Calculated properties

Task: estimate the r2SCAN result for cleavage fracture on (111) planes in Si (Fd-3m) (cut between atomic planes 2.36 Å apart) (remark: on a k-mesh that may miss the band edges).
Answer: theoretical Eg in the large-separation limit of rigid cleavage 0.57 eV